Calculated properties

HSE06 gives orthorhombic WVSiGe₃ (space group #38) a density of electronic states g(E) within roughly 0.2 eV on either side of the Fermi level of 0.280 states/eV per atom.
LDA predicts that antifluorite K₂O (space group #225) has a calculated Eg^dir of 2.244 eV.
LDA gives K4H2SeSI2 (space group Pm) an E_f of -1.2 eV per atom.
optB88-vdW predicts that MgLa3Y2 (space group P4/mmm) (-1.5% uniaxial strain along [110]) has a density of electronic states g(E) within roughly 0.2 eV on either side of the Fermi level of 1.478 states/eV per atom, a total energy per atom referenced to zero strain of 0.588 meV/atom and a longitudinal stress in uniaxial tension (+) or compression (−) of -0.360 GPa.
rSCAN predicts that trigonal Al₂BP₃ (space group #156) has an average volume per atom of 18 Å3/atom.
HSE06 predicts that trigonal K₃H₂Cl (space group #164) has a calculated band gap of 4.8 eV.
HSE06 predicts that YSc3O8 (space group Cm) has a calculated density of 4.391 g/cm^3, an average nearest-neighbour interatomic distance of 1.892 Å, a cell length a of 12.86 Å, a length of lattice vector b of 3.452 Å, a cell parameter along the c axis of 6.609 Å and a ∠(a, c) of the conventional cell of 114.9 deg.
r2SCAN predicts that Lu2SbTe (space group R3m) has an E_f of -1.2 eV per atom.